First-principles data

| formula | symmetry | system | theory | remark | result |
|---|---|---|---|---|---|
| Cu2CdSnSeS3 | Cm, monoclinic | magnesium interstitial | r²SCAN, against HSE06's band edges | - | donor energy level below the bottom of the conduction band 0.16 eV; depth ΔE of the deepest defect level from the closer of Ec and Ev 0.16 eV |
| SnSi2O6 | C2/c, monoclinic | phosphorus interstitial | r²SCAN, against HSE06's band edges | - | donor energy level below the bottom of the conduction band 1.75 eV; acceptor ionization energy 4.39 eV; depth ΔE of the deepest defect level from the closer of Ec and Ev 2.50 eV |
| tetragonal barium molybdate(VI) | - | iron interstitial | r²SCAN, against HSE06's band edges | - | donor energy level below the bottom of the conduction band 1.05 eV; acceptor ionization energy 5.04 eV; depth ΔE of the deepest defect level from the closer of Ec and Ev 2.55 eV |
| SiSeS | P21/c | P on Se's site | r²SCAN+rVV10, against HSE06's band edges | - | donor energy level below the bottom of the conduction band 2.80 eV; acceptor ionization energy 1.80 eV; depth ΔE of the deepest defect level from the closer of Ec and Ev 1.80 eV |
| Ag2InGaTe2Se2 | C2 | interstitial F | r²SCAN+rVV10, against HSE06's band edges | - | donor energy level below the bottom of the conduction band 0.95 eV; acceptor ionization energy 0.20 eV; depth ΔE of the deepest defect level from the closer of Ec and Ev 0.20 eV |
| ordered CdTe0.5Se0.5 | P-4m2, tetragonal | substitutional germanium on the tellurium site | r²SCAN+rVV10, against HSE06's band edges | - | donor energy level below the bottom of the conduction band 1.14 eV; acceptor ionization energy 1.00 eV; depth ΔE of the deepest defect level from the closer of Ec and Ev 0.36 eV; defect-related photoluminescence (PL) peak energy 0.72 eV; classical capture barrier 0.47 eV |
| Mg7Al22O40 | Cm, monoclinic | sodium interstitial | r²SCAN, against HSE06's band edges | - | donor energy level below the bottom of the conduction band 0.85 eV; depth ΔE of the deepest defect level from the closer of Ec and Ev 0.85 eV; acceptor ionization energy 4.74 eV |
| Ca3Al3SbSi2O14 | P321, trigonal | copper interstitial | r²SCAN, against HSE06's band edges | - | donor energy level below the bottom of the conduction band 1.08 eV; acceptor ionization energy 4.92 eV; depth ΔE of the deepest defect level from the closer of Ec and Ev 2.18 eV |
| ZnSiO3 (zinc metasilicate) | Ibam, orthorhombic | sodium interstitial | r²SCAN, against HSE06's band edges | relaxed again into space group Pbca, with a volume 21% smaller than its try's | donor energy level below the bottom of the conduction band 0.47 eV; depth ΔE of the deepest defect level from the closer of Ec and Ev 0.47 eV |
| ordered CuInTe1.5S0.5 | C2, monoclinic | lithium interstitial | a hydrogen-like model (on r²SCAN+rVV10's band mass) | a hydrogen-like estimate | donor energy level below the bottom of the conduction band 0.01 eV; depth ΔE of the deepest defect level from the closer of Ec and Ev 0.01 eV |
| ZrSnO3 | R-3 | interstitial Cd | r²SCAN+rVV10, against HSE06's band edges | - | donor energy level below the bottom of the conduction band 2.17 eV; acceptor ionization energy 1.96 eV; depth ΔE of the deepest defect level from the closer of Ec and Ev 0.98 eV |
| GaAlAsP | R3m | interstitial Br | r²SCAN, against HSE06's band edges | - | donor energy level below the bottom of the conduction band 0.90 eV; acceptor ionization energy 1.85 eV; depth ΔE of the deepest defect level from the closer of Ec and Ev 0.90 eV |
| thortveitite-type YDS | - | sulfur interstitial | r²SCAN, against HSE06's band edges | - | donor energy level below the bottom of the conduction band 4.15 eV; acceptor ionization energy 3.84 eV; depth ΔE of the deepest defect level from the closer of Ec and Ev 2.76 eV |
| hexagonal GST147 | - | carbon interstitial | r²SCAN+rVV10, against HSE06's band edges | - | donor energy level below the bottom of the conduction band 0.49 eV; depth ΔE of the deepest defect level from the closer of Ec and Ev 0.01 eV |
| BaSn3O4 | P-62c, hexagonal | zinc interstitial | r²SCAN, against HSE06's band edges | - | donor energy level below the bottom of the conduction band 1.46 eV; depth ΔE of the deepest defect level from the closer of Ec and Ev 1.11 eV |
| MgGa2GeN4 | I-42m | interstitial Cu | a hydrogen-like model (on r²SCAN's band mass) | a hydrogen-like estimate | donor energy level below the bottom of the conduction band 0.03 eV |